cubanite (CuFe2S3) (Pnma) by r2SCAN → cohesive energy 4.23 eV per atom
K2ZnSn2Se6 (P4/ncc) by r²SCAN+rVV10 → cohesive energy 3.28 eV per atom
K2CuNbS4 (Fddd) by r2SCAN → cohesive energy 4.21 eV per atom
alpha-SnS (Pnma), on the r2SCAN+rVV10 structure by diffusion Monte Carlo → cohesive energy 3.66 eV per atom [experimental value: cohesive energy 682 kJ/mol (heats of formation)]
perovskite LaInO3 by r2SCAN → cohesive energy 5.76 eV per atom
B33 ZrNi (Cmcm) by r2SCAN → cohesive energy 5.61 eV per atom [experimental value: cohesive energy 5.88 eV per atom (B33 (CrB type))]
LuNi (Pnma) by r2SCAN → cohesive energy 4.91 eV per atom
Sc3CrO6 (R-3) by r²SCAN+rVV10 → cohesive energy 6.91 eV per atom